| Crystal | Space group | Functional | Result |
|---|---|---|---|
| vanadium oxymonochloride | Pmmn | r2SCAN+rVV10 | energy cost of exfoliation per unit area (ΔE_exf) 14.9 meV Å⁻² |
| nickel monotelluride | P4/nmm | r2SCAN+rVV10 | energy cost of exfoliation per unit area (ΔE_exf) 34.6 meV Å⁻²; exfoliation energy per unit area without the van der Waals term 17.0 meV Å⁻² |